When a free-standing (110) slab of tetragonal (P42/nmc) ZrO2 with 6 cation layers (indices for (a, b, c) = (3.6, 3.6, 5.2) Å, 4 H2O(ads) per 26 Å² on each side) is calculated with r²SCAN+rVV10 (remark: not checked against measurements), the cation interlayer relaxation Δd_1,2 vs. bulk (counted from the surface inward, top and bottom averaged) is 0.0 %, the cation interlayer relaxation Δd_2,3 vs. bulk (counted from the surface inward, top and bottom averaged) is -0.2 % and the cation interlayer relaxation Δd_3,4 vs. bulk (counted from the surface inward, top and bottom averaged) is 0.1 %.

When an unsupported 6-cation-layer HfO2 (010) slab cleaved from the centrosymmetric orthorhombic Pbcn phase (pristine surface, indexed using lattice parameters 4.9, 5.7 and 5.2 Å) is calculated with r²SCAN+rVV10 (remark: this method missed its lab check), the cation interlayer relaxation Δd_1,2 vs. bulk (counted from the surface inward, top and bottom averaged) is -2.1 %, the cation interlayer relaxation Δd_2,3 vs. bulk (counted from the surface inward, top and bottom averaged) is -0.5 % and the cation interlayer relaxation Δd_3,4 vs. bulk (counted from the surface inward, top and bottom averaged) is -0.3 %.

When a free-standing (001) slab of tetragonal (P42/nmc) Hf0.5Zr0.5O2 with 8 cation layers (bare slab with cations ordered in alternating Hf and Zr planes, Miller indices for a 3.6 × 3.6 × 5.2 Å cell) is calculated with r²SCAN+rVV10 (remark: this method missed its lab check), the cation interlayer relaxation Δd_1,2 vs. bulk (counted from the surface inward, top and bottom averaged) is 1.9 %, the cation interlayer relaxation Δd_2,3 vs. bulk (counted from the surface inward, top and bottom averaged) is 0.9 %, the cation interlayer relaxation Δd_3,4 vs. bulk (counted from the surface inward, top and bottom averaged) is 0.4 % and the cation interlayer relaxation Δd_4,5 vs. bulk (counted from the surface inward, top and bottom averaged) is 0.3 %.

When a free-standing (101)-oriented anatase TiO2 film (I41/amd, 4 cation layers thick) (2×1 slab, coverage of 5 H2O per 39 Å² on each face) is calculated with r²SCAN+rVV10 (remark: not checked against measurements), the cation interlayer relaxation Δd_1,2 vs. bulk (counted from the surface inward, top and bottom averaged) is 0.1 % and the cation interlayer relaxation Δd_2,3 vs. bulk (counted from the surface inward, top and bottom averaged) is -0.3 %.

When a free-standing (11-20) film of 3 cation layers cut from α (corundum, R-3c) Al2O3 (indexed on a 4.8 × 4.8 × 13.0 Å cell, bare) is calculated with r²SCAN+rVV10 (remark: this method missed its lab check; it may have no barrier to the lower form; only metastable), the cation interlayer relaxation Δd_1,2 vs. bulk (counted from the surface inward, top and bottom averaged) is -0.5 %.